Computed values

| Crystal | Space group | System | Method | Result |
|---|---|---|---|---|
| Sc5IrCu4 | No. 123 | iridium-193 Mössbauer spectra | r²SCAN | Ir isomer shift δ (vs. Ir metal) 1.34 mm/s |
| La6IrS5 | No. 12 | iridium-193 Mössbauer spectra | r2SCAN+rVV10 | Ir isomer shift δ (vs. Ir metal) 3.68 mm/s |
| double perovskite NaNd2IrO6 | - | iridium-193 Mössbauer spectra | r²SCAN | Ir isomer shift δ (vs. Ir metal) 0.04 mm/s |
| Ba6IrP2I3 | No. 12 | iridium-193 Mössbauer spectra | r2SCAN+rVV10 | Ir isomer shift δ (vs. Ir metal) 3.23 mm/s |
| TiVWIr | No. 216 | iridium-193 Mössbauer spectra | r²SCAN | Ir isomer shift δ (vs. Ir metal) 1.53 mm/s; iridium quadrupole splitting Δ 0.00 mm/s |
| SrIr2Zn | No. 166 | iridium-193 Mössbauer spectra | r²SCAN | Ir isomer shift δ (vs. Ir metal) 1.11 mm/s |
| Y3Mg3Ir2Ag | No. 189 | iridium-193 Mössbauer spectra | r²SCAN | Ir isomer shift δ (vs. Ir metal) 2.02 mm/s |
| IrCuGaAl | No. 67 | iridium-193 Mössbauer spectra | r²SCAN | Ir isomer shift δ (vs. Ir metal) -0.73 mm/s |
| Sr5IrAg | C2/c | 193Ir Mössbauer spectrum | r²SCAN | Ir isomer shift δ (vs. Ir metal) 2.97 mm/s |
| La6Mg23Ir | No. 225 | iridium-193 Mössbauer spectra | r²SCAN | Ir isomer shift δ (vs. Ir metal) 3.76 mm/s; iridium quadrupole splitting Δ 0.00 mm/s |
| WRu2Ir | No. 38 | iridium-193 Mössbauer spectra | r²SCAN | Ir isomer shift δ (vs. Ir metal) 1.04 mm/s |
| CaHfTaIr2 | I-4m2 | 193Ir Mössbauer spectrum | r²SCAN | Ir isomer shift δ (vs. Ir metal) 2.79 mm/s |
| WNi2Ir | I-4m2 | 193Ir Mössbauer spectrum | r²SCAN | Ir isomer shift δ (vs. Ir metal) 1.17 mm/s |
| Mg4IrIn3 | P4/mmm | 193Ir Mössbauer spectrum | r²SCAN | Ir isomer shift δ (vs. Ir metal) -0.10 mm/s |
| Y6NiIr | No. 26 | iridium-193 Mössbauer spectra | r²SCAN | Ir isomer shift δ (vs. Ir metal) 2.71 mm/s |
| NaBi2IrO6 | No. 14 | iridium-193 Mössbauer spectra | r²SCAN | Ir isomer shift δ (vs. Ir metal) -0.10 mm/s |
| Sc3TaIr4 | No. 139 | iridium-193 Mössbauer spectra | r²SCAN | Ir isomer shift δ (vs. Ir metal) 1.26 mm/s |
| Sr2Ca2IrO6 | No. 5 | iridium-193 Mössbauer spectra | r²SCAN | Ir isomer shift δ (vs. Ir metal) -0.81 mm/s |
| FeIrSi | No. 62 | iridium-193 Mössbauer spectra | r²SCAN | Ir isomer shift δ (vs. Ir metal) 0.03 mm/s |
| Ti3Ta3Ir2 | No. 155 | iridium-193 Mössbauer spectra | r²SCAN | Ir isomer shift δ (vs. Ir metal) 1.77 mm/s |
| Ni3IrCu2 | No. 70 | iridium-193 Mössbauer spectra | r²SCAN | Ir isomer shift δ (vs. Ir metal) 0.88 mm/s |
| FeCoIr | No. 107 | iridium-193 Mössbauer spectra | r²SCAN | Ir isomer shift δ (vs. Ir metal) 0.09 mm/s |
| Ba2ScIrO6 | Fm-3m | 193Ir Mössbauer spectrum | r²SCAN | Ir isomer shift δ (vs. Ir metal) -0.17 mm/s; iridium quadrupole splitting Δ 0.00 mm/s |
| TiVMoIr | No. 216 | iridium-193 Mössbauer spectra | r²SCAN | Ir isomer shift δ (vs. Ir metal) 1.66 mm/s; iridium quadrupole splitting Δ 0.00 mm/s |